formula	system	experimental value	functional	remark	surface formation energy [J/m²]
bcc In(111)	10.7 Å film	In (I4/mmm): mean surface energy = 0.63 J/m² (generally measured just below the melting point)	GGA-PBE	doubtful: it includes the strain energy of another functional's geometry	0.40